When R-3m Sr$_3$P$_2$O$_8$(01-15) with a Fm-3m Au(111) overlayer, coincidence cell 2 is calculated with r2SCAN+rVV10, the shortest film–substrate distance is 2.38 angstrom and the interface dipole is 0.694 eV.

We ran r2SCAN+rVV10 on P4/mbm Hf$_3$Si$_2$(100) with an Im-3m Li(110) overlayer and found that its work of separation is 1.94 J m⁻², its shortest film–substrate distance is 2.52 angstrom and its Φ(Li) − Φ(Hf$_3$Si$_2$) is -0.114 eV.

When I41/a ZrGeO4(001) on I41/a HfGeO4(001) is calculated with r2SCAN+rVV10 with HSE06 band edges, the VBO (ZrGeO$_4$ relative to HfGeO$_4$) is -0.0502 eV and the CBO (ZrGeO$_4$ relative to HfGeO$_4$) is -0.471 eV.

When P6$_3$mc MoN(11-20) with a P6$_3$/mmc Ru(10-11) overlayer is calculated with r2SCAN+rVV10, the work of separation is 4.83 J m⁻², the shortest film–substrate distance is 2.00 angstrom and the Φ(Ru) − Φ(MoN) is 0.866 eV.

When Pm-3m BaSnO$_3$(100) with a Cmcm KCuO$_2$(010) overlayer, coincidence cell 2 is calculated with r2SCAN+rVV10, the work of separation is 0.950 J m⁻², the shortest film–substrate distance is 2.21 angstrom and the interface dipole is -3.29 eV.

When Imm2 Cu$_2$SnTe$_3$(010)/F-43m LuNiSb(110) is calculated with r2SCAN+rVV10 with HSE06 band edges (remark: this method failed a lab check: a barrier's change between two metals on one substrate), the E$_c$ − E$_F$ at the interface is 0.433 eV and the E$_F$ − E$_v$ at the interface is -0.0893 eV.

When the GaAs$_{1-x}$P$_x$ (x = 0.625)/GaP$_{1-x}$Sb$_x$ (x = 0.1875) heterojunction on AlAs$_{0.25}$P$_{0.75}$(001) is calculated with HSE06+SOC, the CBO (GaP$_{0.8125}$Sb$_{0.1875}$ relative to GaAs$_{0.375}$P$_{0.625}$) is -0.116 eV, the VBO (GaAs$_{0.375}$P$_{0.625}$ relative to GaP$_{0.8125}$Sb$_{0.1875}$) is -0.301 eV, the theoretical energy gap of GaAs$_{0.375}$P$_{0.625}$ is 2.04 eV and the theoretical energy gap of GaP$_{0.8125}$Sb$_{0.1875}$ is 1.62 eV.

When P4mm PbTiO3(100) on P63mc ZnS(10-10) is calculated with r2SCAN+rVV10 with HSE06 band edges, the VBO (PbTiO$_3$ relative to ZnS) is -0.457 eV and the CBO (PbTiO$_3$ relative to ZnS) is -1.04 eV.

When P3$_1$21 GeO$_2$(01-11) with an Im-3m Li(100) overlayer, coincidence cell 2 is calculated with r2SCAN+rVV10, the shortest film–substrate distance is 1.83 angstrom.

When CuPd(110)/rutile-type TiO$_2$(101) is calculated with r2SCAN+rVV10, the interface distance d$_{int}$ is 1.95 angstrom.

When 1L-SnO/1L-MgAl$_2$S$_4$ is calculated with r2SCAN+rVV10, the binding energy per unit area is 10.2 meV/Å², the vertical distance between the layers is 3.91 angstrom and the interface dipole is 0.0901 eV.

When P-3m1 CaMg$_2$N$_2$(10-11) with a Pnma NiGe(011) overlayer is calculated with r2SCAN+rVV10, the shortest film–substrate distance is 1.97 angstrom and the interface dipole is 2.82 eV.

We ran r²SCAN on Th (Fm-3m) and found that its formation enthalpy is 0.00 eV/atom.

When P21/m Ir4Si5(10-1) on R-3m YOF(0001) is calculated with r2SCAN+rVV10 (remark: this method failed a lab check: work of separation), the work of separation is 0.546 J m⁻².

When P-3m1 PtTe2(0001) on P42/mnm MgF2(101) is calculated with r2SCAN+rVV10 (remark: this method failed a lab check: work of separation), the work of separation is 0.259 J m⁻².

When amorphous SiO$_2$ with an Os overlayer is calculated with r²SCAN (remark: a learned potential made the glass), the effective work function is 4.63 eV, the work function of the metal surface exposed by separating the interface is 4.88 eV and the rigid work of separation is 0.845 J m⁻².

We ran r2SCAN+rVV10 on Pnma CaZrO$_3$(001) with a C2/m CuAl(001) overlayer, coincidence cell 2 (remark: this method failed a lab check: work of separation) and found that its work of separation is 1.53 J m⁻².

When Fm-3m Au(111)/I4$_1$/amd TiO$_2$(101), coincidence cell 2 is calculated with r2SCAN+rVV10 with HSE06 band edges (remark: this method failed a lab check: a barrier's change between two metals on one substrate), the E$_c$ − E$_F$ at the interface is 0.297 eV and the E$_F$ − E$_v$ at the interface is 3.30 eV. Experiment gives Au on TiO2 a Schottky barrier for electrons of 0.95 eV (298 K, 35 nm sputtered Au, in air, barrier raised by adsorbed oxygen, current-voltage).

We ran r2SCAN+rVV10 with HSE06 band edges on an Aea2 Si$_2$CN$_4$(100)/Fm-3m PbTe(100) stack, coincidence cell 2 and found that its VBO (Si$_2$CN$_4$ relative to PbTe) is -2.67 eV and its CBO (Si$_2$CN$_4$ relative to PbTe) is 2.71 eV.

We ran r2SCAN+rVV10 on I-42d SiO$_2$(110) with an I-43d Bi$_4$Si$_3$O$_{12}$(100) overlayer, coincidence cell 2 and found that its work of separation is 0.950 J m⁻², its shortest film–substrate distance is 1.61 angstrom and its interface dipole is -0.238 eV.

We ran r2SCAN+rVV10 with HSE06 band edges on a Fm-3m Cs$_2$TeBr$_6$(100)/Fd-3m Co$_3$O$_4$(100) stack and found that its VBO (Cs$_2$TeBr$_6$ relative to Co$_3$O$_4$) is -0.0223 eV and its CBO (Cs$_2$TeBr$_6$ relative to Co$_3$O$_4$) is -0.786 eV.

When a P4$_2$/nmc HfO$_2$(001)/Fd-3m Ca$_2$Ta$_2$O$_7$(110) stack, coincidence cell 2 is calculated with r2SCAN+rVV10 with HSE06 band edges, the VBO (HfO$_2$ relative to Ca$_2$Ta$_2$O$_7$) is -1.15 eV and the CBO (HfO$_2$ relative to Ca$_2$Ta$_2$O$_7$) is 1.44 eV.

When 1L-HfS$_2$/1L-ZrS$_2$ is calculated with r2SCAN+rVV10, the binding energy per unit area is 13.7 meV/Å², the vertical distance between the layers is 3.31 angstrom and the interface dipole is -0.0228 eV.

We ran r²SCAN on the (011) surface of CaZn2 (Imma) and found that its surface energy per unit area is 0.70 J m⁻².

When Mo0.75W0.25Te2 on MoTeS is calculated with HSE06 with r2SCAN's spin-orbit shift, the theoretical energy gap of MoTeS is 1.49 eV and the theoretical energy gap of Mo$_{0.75}$W$_{0.25}$Te$_2$ is 1.33 eV.

When Fm-3m Au(111) with a Cmcm TaB(001) overlayer, coincidence cell 2 is calculated with r2SCAN+rVV10, the work of separation is 3.05 J m⁻², the shortest film–substrate distance is 2.22 angstrom and the Φ(TaB) − Φ(Au) is -1.47 eV.

When P6/mmm TaB2(10-11) on Fm-3m KBr(110) is calculated with r2SCAN+rVV10, the shortest film–substrate distance is 2.94 angstrom and the interface dipole is 1.38 eV.

When F-43m ZnSe(110) on Pnma CaTiO3(010), fit 4 is calculated with r2SCAN+rVV10, the work of separation is 0.484 J m⁻², the shortest film–substrate distance is 1.96 angstrom and the interface dipole is 2.02 eV.

When F-43m InSb(100) with a P-3m1 Ni$_2$In$_3$(01-11) overlayer is calculated with r2SCAN+rVV10 (remark: this method failed a lab check: work of separation), the work of separation is 1.16 J m⁻².

We ran r2SCAN+rVV10 with HSE06 band edges on P-62m Pd$_2$Si(0001)/Fd-3m C(111) (remark: this method failed a lab check: a barrier's change between two metals on one substrate) and found that its E$_c$ − E$_F$ at the interface is 4.18 eV and its E$_F$ − E$_v$ at the interface is 1.13 eV.

We ran r2SCAN+rVV10 on P-3m1 CaZn$_2$As$_2$(0001) with a P-3m1 ZrTe$_2$(0001) overlayer and found that its shortest film–substrate distance is 2.77 angstrom and its interface dipole is 0.384 eV.

We ran r2SCAN+rVV10 on Fm-3m HoAs(100) on Pa-3 ZnSe2(100), fit 2 (remark: this method failed a lab check: work of separation) and found that its work of separation is 0.618 J m⁻².